DFT results

r²SCAN gives Si substituting for Co at the coincidence interface of B20 CoSi(001) with TiN(001) (one antisite atom per 0.77 nm², matched at 4:9 surface cells, rotated by 0°, TiN strained by -2.4% and -2.4%) (remark: not checked against measurements; an idealized interface, with no sites tried inside the TiN; the host has moments that may be an artifact; the interface was relaxed in a higher electronic state) a segregation energy from a substitutional site in bulk CoSi (negative if bound) (most stable site) of -1.96 eV.